DFT results

| Compound | System | Theory | Solute-to-nearest-Ru distance for the Sn solute [Å] | Q_Bader(Sn solute) [e] | Volume of the Voronoi polyhedron around the Sn solute [Å^3] |
|---|---|---|---|---|---|
| Sn-doped Σ7 (0001) twist grain boundary in hcp Ru | ground-state solute position, one solute per 1.33 nm² of boundary | r²SCAN | 2.63 | 0.58 | 15.1 |